Q: What does r2SCAN give for Ti₃O (R3̄c, rhombohedral) (remark: without LO-TO splitting)?
A: The highest-frequency Γ mode without LO–TO splitting is 538 cm^-1.

Q: What does r2SCAN give for thallium bismuth telluride (R3m, rhombohedral)?
A: The minimum optical phonon frequency ω_min at the Γ point (imaginary modes negative) is 36.69 cm^-1.

Q: What does AFQMC give for NaKH2 (R3m)?
A: The cohesive energy (E_coh) is 1.871 eV atom⁻¹.

Task: estimate the MACE-MPA-0 (machine-learned potential) result for Pd₂Ni₃Sn₂ (R3̄m, rhombohedral).
Answer: volume 15.0 Å³/atom

Task: estimate the PBEsol result for Ag2SbTe (P-6m2).
Answer: N(E) within ~0.2 eV of EF 0.483 states/eV per atom, Hill shear modulus 17.96 GPa, E_Hill 50.11 GPa, single-crystal elastic constant C11 102.4 GPa, single-crystal elastic constant C12 74.18 GPa and single-crystal elastic constant C13 61.14 GPa

Task: estimate the MACE-MPA-0 (machine-learned potential) result for Ni₃In₂Au (P6/mmm, hexagonal).
Answer: Hill shear modulus 39.53 GPa, E_Hill 105.1 GPa, single-crystal elastic constant C11 157.2 GPa, single-crystal elastic constant C12 89.61 GPa, single-crystal elastic constant C13 59.65 GPa and single-crystal elastic constant C33 193.7 GPa

Q: What does r2SCAN give for Hg₄SiGe₃ (Pmm2, orthorhombic) (remark: without LO-TO splitting)?
A: The highest-frequency Γ mode without LO–TO splitting is 377 cm^-1.

Task: estimate the optPBE-vdW result for K2Mg2SbBi (P4mm).
Answer: conduction-band effective mass 0.10 mₑ

Q: What does WC give for BeZn₃Te₄ (P4̄3m, cubic)?
A: The calculated band gap is 1.64 eV.

Q: What does r2SCAN give for CuCdGaS₃ (Cm, monoclinic) (biaxially strained by +1.5% in the (001) plane) (remark: without LO-TO splitting)?
A: The highest-frequency Γ mode without LO–TO splitting is 369 cm^-1.

Q: What does HSE06 give for vanadium phosphide (I4₁md, tetragonal)?
A: The minimum optical phonon frequency ω_min at the Γ point (imaginary modes negative) is 240.6 cm^-1.

Task: estimate the PBEsol result for ZnCdAl₄O₈ (C2/m, monoclinic).
Answer: max. Γ phonon freq. (computed cell) 722.1 cm^-1